Simulation summary

rev-vdW-DF2 run on SiIN(C(CH3)(NCH(CH3)2))(CH(CH3)2) adsorbed on Ni/Si-terminated NiSi(010) (axes b < a < c) finished: intra-adsorbate Si–I bond length = 2.65 angstrom